DFT results

monoclinic Li3InRh2O6 (No. 12) / r2SCAN shifted to the HSE06 gap / direct absorption onset at α = 1 μm⁻¹ 3.72 eV / calculated excess of the optical onset over the energy gap 0.10 eV / direct absorption onset at α = 10 μm⁻¹ 4.20 eV / direct optical absorption coefficient α at λ = 589 nm 0.00 per μm / ideal solar conversion efficiency of a 0.5 micron thick PV cell without phonon-assisted absorption 0.5 %
orthorhombic LiGe2N3 (No. 36) / r2SCAN shifted to the HSE06 gap / direct absorption onset at α = 1 μm⁻¹ 4.42 eV / calculated excess of the optical onset over the energy gap 0.04 eV / direct absorption onset at α = 10 μm⁻¹ 5.21 eV / direct optical absorption coefficient α at λ = 589 nm 0.00 per μm / ideal solar conversion efficiency of a 0.5 micron thick PV cell without phonon-assisted absorption 0.0 %
monoclinic Cs2Ba2NpO6 (No. 12) / r2SCAN shifted to the HSE06 gap / direct absorption onset at α = 1 μm⁻¹ 5.14 eV / calculated excess of the optical onset over the energy gap 0.95 eV / direct absorption onset at α = 10 μm⁻¹ 5.30 eV / direct optical absorption coefficient α at λ = 589 nm 0.00 per μm / ideal solar conversion efficiency of a 0.5 micron thick PV cell without phonon-assisted absorption 0.0 %
RbCuCdF6 (Imma) / r2SCAN shifted to the HSE06 gap / direct absorption onset at α = 1 μm⁻¹ 3.51 eV / calculated excess of the optical onset over the energy gap 0.08 eV / direct absorption onset at α = 10 μm⁻¹ 3.99 eV / direct optical absorption coefficient α at λ = 589 nm 0.00 per μm / ideal solar conversion efficiency of a 0.5 micron thick PV cell without phonon-assisted absorption 1.3 %
orthorhombic PbEr2S4 (No. 62) / r2SCAN shifted to the HSE06 gap (remark: 4f levels left out) / direct absorption onset at α = 1 μm⁻¹ 3.47 eV / calculated excess of the optical onset over the energy gap 0.36 eV / direct absorption onset at α = 10 μm⁻¹ 3.77 eV / direct optical absorption coefficient α at λ = 589 nm 0.00 per μm / ideal solar conversion efficiency of a 0.5 micron thick PV cell without phonon-assisted absorption 1.3 %
triclinic Na2CuSi4O10 (No. 2) / r2SCAN shifted to the HSE06 gap / direct absorption onset at α = 1 μm⁻¹ 4.68 eV / calculated excess of the optical onset over the energy gap 0.06 eV / direct absorption onset at α = 10 μm⁻¹ 5.95 eV / direct optical absorption coefficient α at λ = 589 nm 0.00 per μm / ideal solar conversion efficiency of a 0.5 micron thick PV cell without phonon-assisted absorption 0.0 %
orthorhombic Ba5Al2Se8 (No. 64) / r2SCAN+rVV10 shifted to the HSE06 gap / direct absorption onset at α = 1 μm⁻¹ 3.46 eV / calculated excess of the optical onset over the energy gap 0.30 eV / direct absorption onset at α = 10 μm⁻¹ 4.13 eV / direct optical absorption coefficient α at λ = 589 nm 0.00 per μm / ideal solar conversion efficiency of a 0.5 micron thick PV cell without phonon-assisted absorption 1.7 %
triclinic GeB2O5 (No. 1) / r2SCAN+rVV10 shifted to the HSE06 gap / direct absorption onset at α = 1 μm⁻¹ 7.19 eV / calculated excess of the optical onset over the energy gap 0.41 eV / direct absorption onset at α = 10 μm⁻¹ 7.91 eV / direct optical absorption coefficient α at λ = 589 nm 0.00 per μm / ideal solar conversion efficiency of a 0.5 micron thick PV cell without phonon-assisted absorption 0.0 %
tetragonal K2MgCrF6 (No. 139) / r2SCAN+U shifted to the HSE06 gap / direct absorption onset at α = 1 μm⁻¹ 4.29 eV / calculated excess of the optical onset over the energy gap 0.03 eV / direct absorption onset at α = 10 μm⁻¹ 9.42 eV / direct optical absorption coefficient α at λ = 589 nm 0.00 per μm / ideal solar conversion efficiency of a 0.5 micron thick PV cell without phonon-assisted absorption 0.0 %
monoclinic YTeO4F (No. 12) / r2SCAN shifted to the HSE06 gap / direct absorption onset at α = 1 μm⁻¹ 4.85 eV / calculated excess of the optical onset over the energy gap 0.02 eV / direct absorption onset at α = 10 μm⁻¹ 5.29 eV / direct optical absorption coefficient α at λ = 589 nm 0.00 per μm / ideal solar conversion efficiency of a 0.5 micron thick PV cell without phonon-assisted absorption 0.0 %
Li2Ga2Se3S (C2) / r2SCAN shifted to the HSE06 gap / direct absorption onset at α = 1 μm⁻¹ 3.48 eV / calculated excess of the optical onset over the energy gap 0.09 eV / direct absorption onset at α = 10 μm⁻¹ 4.03 eV / direct optical absorption coefficient α at λ = 589 nm 0.00 per μm / ideal solar conversion efficiency of a 0.5 micron thick PV cell without phonon-assisted absorption 1.4 %
monoclinic C12H16O2 (No. 14) / r2SCAN+rVV10 shifted to the HSE06 gap / direct absorption onset at α = 1 μm⁻¹ 5.20 eV / calculated excess of the optical onset over the energy gap 0.17 eV / direct absorption onset at α = 10 μm⁻¹ 6.76 eV / direct optical absorption coefficient α at λ = 589 nm 0.00 per μm / ideal solar conversion efficiency of a 0.5 micron thick PV cell without phonon-assisted absorption 0.0 %
monoclinic C12H20Cl2N2O2Pd (No. 4) / r2SCAN+rVV10 shifted to the HSE06 gap / direct absorption onset at α = 1 μm⁻¹ 3.66 eV / calculated excess of the optical onset over the energy gap 0.00 eV / direct absorption onset at α = 10 μm⁻¹ 3.87 eV / direct optical absorption coefficient α at λ = 589 nm 0.00 per μm / ideal solar conversion efficiency of a 0.5 micron thick PV cell without phonon-assisted absorption 0.6 %
monoclinic Cs3LaBr6 (No. 15) / r2SCAN+rVV10 shifted to the HSE06 gap / direct absorption onset at α = 1 μm⁻¹ 5.51 eV / calculated excess of the optical onset over the energy gap 0.15 eV / direct absorption onset at α = 10 μm⁻¹ 5.75 eV / direct optical absorption coefficient α at λ = 589 nm 0.00 per μm / ideal solar conversion efficiency of a 0.5 micron thick PV cell without phonon-assisted absorption 0.0 %
CaGaB3O7 (Cmme) / r2SCAN shifted to the HSE06 gap / direct absorption onset at α = 1 μm⁻¹ 7.09 eV / calculated excess of the optical onset over the energy gap 0.34 eV / direct absorption onset at α = 10 μm⁻¹ 8.59 eV / direct optical absorption coefficient α at λ = 589 nm 0.00 per μm / ideal solar conversion efficiency of a 0.5 micron thick PV cell without phonon-assisted absorption 0.0 %
triclinic C13H17NO2Se (No. 2) / r2SCAN+rVV10 shifted to the HSE06 gap / direct absorption onset at α = 1 μm⁻¹ 3.10 eV / calculated excess of the optical onset over the energy gap 0.13 eV / direct absorption onset at α = 10 μm⁻¹ 3.64 eV / direct optical absorption coefficient α at λ = 589 nm 0.00 per μm / ideal solar conversion efficiency of a 0.5 micron thick PV cell without phonon-assisted absorption 2.5 %
ZrF4 (I41/amd) / r2SCAN shifted to the HSE06 gap / direct absorption onset at α = 1 μm⁻¹ 8.35 eV / calculated excess of the optical onset over the energy gap 0.29 eV / direct absorption onset at α = 10 μm⁻¹ 8.88 eV / direct optical absorption coefficient α at λ = 589 nm 0.00 per μm / ideal solar conversion efficiency of a 0.5 micron thick PV cell without phonon-assisted absorption 0.0 %
tetragonal Rb2Na2SeS (No. 99) / r2SCAN+rVV10 shifted to the HSE06 gap / direct absorption onset at α = 1 μm⁻¹ 3.26 eV / calculated excess of the optical onset over the energy gap 0.09 eV / direct absorption onset at α = 10 μm⁻¹ 4.23 eV / direct optical absorption coefficient α at λ = 589 nm 0.00 per μm / ideal solar conversion efficiency of a 0.5 micron thick PV cell without phonon-assisted absorption 2.4 %
rhombohedral Cs2MgMnBr6 (No. 166) / r2SCAN+U+rVV10 shifted to the HSE06 gap / direct absorption onset at α = 1 μm⁻¹ 4.96 eV / calculated excess of the optical onset over the energy gap 0.75 eV / direct absorption onset at α = 10 μm⁻¹ 5.32 eV / direct optical absorption coefficient α at λ = 589 nm 0.00 per μm / ideal solar conversion efficiency of a 0.5 micron thick PV cell without phonon-assisted absorption 0.0 %
tetragonal Na2H2S (No. 139) / r2SCAN shifted to the HSE06 gap / direct absorption onset at α = 1 μm⁻¹ 4.85 eV / calculated excess of the optical onset over the energy gap 0.06 eV / direct absorption onset at α = 10 μm⁻¹ 4.94 eV / direct optical absorption coefficient α at λ = 589 nm 0.00 per μm / ideal solar conversion efficiency of a 0.5 micron thick PV cell without phonon-assisted absorption 0.0 %
monoclinic LiYb2Cl5 (No. 15) / r2SCAN shifted to the HSE06 gap / direct absorption onset at α = 1 μm⁻¹ 4.05 eV / calculated excess of the optical onset over the energy gap 0.26 eV / direct absorption onset at α = 10 μm⁻¹ 4.46 eV / direct optical absorption coefficient α at λ = 589 nm 0.00 per μm / ideal solar conversion efficiency of a 0.5 micron thick PV cell without phonon-assisted absorption 0.0 %
triclinic C12H10ClNO2Ru (No. 2) / r2SCAN+rVV10 shifted to the HSE06 gap / direct absorption onset at α = 1 μm⁻¹ 3.58 eV / calculated excess of the optical onset over the energy gap 0.09 eV / direct absorption onset at α = 10 μm⁻¹ 3.80 eV / direct optical absorption coefficient α at λ = 589 nm 0.00 per μm / ideal solar conversion efficiency of a 0.5 micron thick PV cell without phonon-assisted absorption 0.9 %
monoclinic Na3ZnB5O10 (No. 14) / r2SCAN shifted to the HSE06 gap / direct absorption onset at α = 1 μm⁻¹ 6.52 eV / calculated excess of the optical onset over the energy gap 0.26 eV / direct absorption onset at α = 10 μm⁻¹ 8.13 eV / direct optical absorption coefficient α at λ = 589 nm 0.00 per μm / ideal solar conversion efficiency of a 0.5 micron thick PV cell without phonon-assisted absorption 0.0 %
orthorhombic GaAlS3 (No. 62) / r2SCAN shifted to the HSE06 gap / direct absorption onset at α = 1 μm⁻¹ 4.27 eV / calculated excess of the optical onset over the energy gap 0.45 eV / direct absorption onset at α = 10 μm⁻¹ 4.62 eV / direct optical absorption coefficient α at λ = 589 nm 0.00 per μm / ideal solar conversion efficiency of a 0.5 micron thick PV cell without phonon-assisted absorption 0.0 %